Calculated properties

formula, space group, system, functional, minimum principal value of the onsite force-constant tensor Φii of the manganese atom [eV/Å²], on-site force constant of Mn along the intermediate principal axis [eV/Å²], largest eigenvalue of the on-site force-constant matrix of Mn [eV/Å²]
bixbyite indium oxide, Ia-3, "Mn-for-In substitution, C2-symmetric In site, charge +1, 3 unpaired electrons", r2SCAN meta-GGA, 19.3, 20.7, 22.0